Calculated properties

formula, case, theory, remark, result
vapor-phase ligand metathesis of RuHCl(CO)3 with BH3 giving RuH2(CO)3 and BH2Cl, -, CCSD(T)//ωB97X-D3(BJ), not checked against measurements, ΔH_rxn at 298 K -1.9 kJ/mol
gas-phase reaction between Zr(N(CH3)2)4 and Al(CH3)3 that forms Zr(N(CH3)2)3(CH3) and Al(N(CH3)2)(CH3)2, -, r2SCAN-D4//ωB97X-D3(BJ), not checked against measurements, ΔH_rxn at 298 K 5.2 kJ/mol
vapor-phase ligand metathesis of RhH(CO)4 with Zn(C2H5)2 giving Rh(C2H5)(CO)4 and ZnH(C2H5), -, r2SCAN-D4//ωB97X-D3(BJ), not checked against measurements, ΔH_rxn at 298 K 38.3 kJ/mol
gas-phase protolysis TaH3Cp2 + HBr → TaH2Cp2Br + H2, -, PW6B95-D3(BJ)//ωB97X-D3(BJ), the same calculation in ωB97M-V missed its lab check on transition metals' reaction enthalpies, ΔH_rxn at 298 K -94.3 kJ/mol
the gas-phase ligand exchange CrO2Cl2 + AlH(CH3)2 → CrH(O)2Cl + Al(CH3)2Cl, -, ωB97M-V//ωB97X-D3(BJ), "not checked against measurements; a species has a lower, rearranged form", "ΔH_rxn at 298 K -99.0 kJ/mol; Δ_rG(100 °C, 1 bar) -103.2 kJ/mol; Δ_rG(200 °C, 1 bar) -104.3 kJ/mol; Δ_rG(300 °C, 1 bar) -105.3 kJ/mol; Δ_rG(400 °C, 1 bar) -106.2 kJ/mol"
gas-phase silylation reaction MoO2I2 + SiH2Cl2 → MoO2(SiHCl2)I + HI, -, ωB97M-V//ωB97X-D3(BJ), "not checked against measurements; a species has a lower, rearranged form", "ΔH_rxn at 298 K 110.8 kJ/mol; Δ_rG(100 °C, 1 bar) 114.8 kJ/mol; Δ_rG(200 °C, 1 bar) 116.7 kJ/mol; Δ_rG(300 °C, 1 bar) 118.5 kJ/mol; Δ_rG(400 °C, 1 bar) 120.4 kJ/mol"
gas-phase protolysis MoHCp(CO)3 + CH3OH → Mo(CH3O)Cp(CO)3 + H2, -, ωB97M-V//ωB97X-D3(BJ), this method missed its lab check on transition metals' reaction enthalpies, "ΔH_rxn at 298 K 61.4 kJ/mol; Δ_rG(100 °C, 1 bar) 79.2 kJ/mol; Δ_rG(200 °C, 1 bar) 83.7 kJ/mol; Δ_rG(300 °C, 1 bar) 87.9 kJ/mol; Δ_rG(400 °C, 1 bar) 91.8 kJ/mol"
homogeneous gas-phase protolytic reaction between ScBr3 and CH3SH producing Sc(CH3S)Br2 and HBr, -, r2SCAN-D4//ωB97X-D3(BJ), the same calculation in ωB97M-V missed its lab check on transition metals' reaction enthalpies, ΔH_rxn at 298 K 71.2 kJ/mol
the gas-phase protolysis In(CH3)2F + HF → In(CH3)F2 + CH4, -, PBE0-D3(BJ)//ωB97X-D3(BJ), -, ΔH_rxn at 298 K -74.1 kJ/mol
insertion Sn(CH3)4(g) + GeH2(g) → Sn(GeH2CH3)(CH3)3(g), -, PW6B95-D3(BJ)//ωB97X-D3(BJ), -, ΔH_rxn at 298 K -199.0 kJ/mol
the gas-phase protolysis Zr(N(CH3)2)4 + N2H4 → Zr(N(CH3)2)3(NH2NH) + HN(CH3)2, -, PW6B95-D3(BJ)//ωB97X-D3(BJ), the same calculation in ωB97M-V missed its lab check on transition metals' reaction enthalpies, ΔH_rxn at 298 K -27.3 kJ/mol
gas-phase ligand exchange Ti(CH3)2Cp2 + Si2H6 → TiH(CH3)Cp2 + CH3SiH2SiH3, -, r2SCAN-D4//ωB97X-D3(BJ), not checked against measurements, ΔH_rxn at 298 K -27.0 kJ/mol
homogeneous gas-phase protolytic reaction between SiCl4 and CH3SH producing SiCl3SCH3 and HCl, -, CCSD(T)//ωB97X-D3(BJ), -, ΔH_rxn at 298 K 23.2 kJ/mol
gas-phase oxidative addition of CH3OH to [Ir(acac)(cod)] to give [IrH(CH3O)(acac)(cod)], "acac: acetylacetonate, cod: 1,5-cyclooctadiene", PW6B95-D3(BJ)//ωB97X-D3(BJ), "the same calculation in ωB97M-V missed its lab check on transition metals' reaction enthalpies; a species has a lower, rearranged form", ΔH_rxn at 298 K 43.3 kJ/mol
the gas-phase ligand exchange ScCp3 + AlCl3 → ScCp2Cl + AlCpCl2, -, ωB97M-V//ωB97X-D3(BJ), not checked against measurements, "ΔH_rxn at 298 K -44.9 kJ/mol; Δ_rG(100 °C, 1 bar) -63.9 kJ/mol; Δ_rG(200 °C, 1 bar) -68.5 kJ/mol; Δ_rG(300 °C, 1 bar) -72.9 kJ/mol; Δ_rG(400 °C, 1 bar) -77.2 kJ/mol"
gas-phase abstraction reaction of SiH3N(CH3)2 with CF3 to give SiH3N(CH2)(CH3) and CHF3, -, ωB97M-V//ωB97X-D3(BJ), -, "ΔH_rxn at 298 K -63.8 kJ/mol; Δ_rG(100 °C, 1 bar) -66.4 kJ/mol; Δ_rG(200 °C, 1 bar) -67.2 kJ/mol; Δ_rG(300 °C, 1 bar) -68.1 kJ/mol; Δ_rG(400 °C, 1 bar) -69.1 kJ/mol"
gas-phase protolysis MnCp2 + HBr → MnCpBr + CpH, -, ωB97M-V//ωB97X-D3(BJ), this method missed its lab check on transition metals' reaction enthalpies; a ground state's spin is unsure, "ΔH_rxn at 298 K -61.4 kJ/mol; Δ_rG(100 °C, 1 bar) -67.6 kJ/mol; Δ_rG(200 °C, 1 bar) -69.6 kJ/mol; Δ_rG(300 °C, 1 bar) -71.4 kJ/mol; Δ_rG(400 °C, 1 bar) -73.2 kJ/mol"
"gas-phase abstraction from the aluminum complex Al(N(CH3)2)3 by H, yielding Al(CH3NCH2)(N(CH3)2)2 and H2", -, PW6B95-D3(BJ)//ωB97X-D3(BJ), -, ΔH_rxn at 298 K -59.5 kJ/mol
the gas-phase reaction Ti(N(CH3)2)4 + Si(NH2)4 → Ti(N(CH3)2)3(NH2) + Si(NH2)3(N(CH3)2), second reactant: a molecular model of an amino group; surface modeled: silicon nitride, r2SCAN-D4//ωB97X-D3(BJ), not checked against measurements, ΔH_rxn at 298 K 16.4 kJ/mol
homogeneous gas-phase protolytic reaction between Sn(CH3)4 and CH3OH producing Sn(CH3O)(CH3)3 and CH4, -, PBE0-D3(BJ)//ωB97X-D3(BJ), -, ΔH_rxn at 298 K -49.9 kJ/mol
the gas-phase ligand exchange TiF4 + SnCl4 → TiClF3 + SnCl3F, -, ωB97M-V//ωB97X-D3(BJ), not checked against measurements, "ΔH_rxn at 298 K 60.3 kJ/mol; Δ_rG(100 °C, 1 bar) 51.0 kJ/mol; Δ_rG(200 °C, 1 bar) 48.3 kJ/mol; Δ_rG(300 °C, 1 bar) 45.7 kJ/mol; Δ_rG(400 °C, 1 bar) 43.0 kJ/mol"
the gas-phase protolysis WOF4 + HN(CH3)2 → WO(N(CH3)2)F3 + HF, -, PW6B95-D3(BJ)//ωB97X-D3(BJ), the same calculation in ωB97M-V missed its lab check on transition metals' reaction enthalpies, ΔH_rxn at 298 K 20.8 kJ/mol
homogeneous gas-phase protolytic reaction between Sc(OH)2Cl and H2O producing Sc(OH)3 and HCl, -, CCSD(T)//ωB97X-D3(BJ), the same calculation in ωB97M-V missed its lab check on transition metals' reaction enthalpies; a structure keeps a stray imaginary mode, ΔH_rxn at 298 K 46.0 kJ/mol
isolated-molecule (gas-phase) reaction Hf(N(CH3)2)4 + H2O2 → Hf(N(CH3)2)3(OOH) + HN(CH3)2, -, PW6B95-D3(BJ)//ωB97X-D3(BJ), the same calculation in ωB97M-V missed its lab check on transition metals' reaction enthalpies, ΔH_rxn at 298 K -79.6 kJ/mol